Calculated properties

rev-vdW-DF2 gives WO2I adsorbed on Si-terminated tetragonal WSi2(112) a shortest interfacial W–Si bond, adsorbate W to surface Si of 2.57 Å, a shortest adsorbate-surface W-W bond length of 3.29 Å, a shortest interfacial O–Si bond, adsorbate O to surface Si of 1.69 Å, a d_W–I of the adsorbed species of 2.76 Å and a d_W–O of the adsorbed species of 1.92 Å.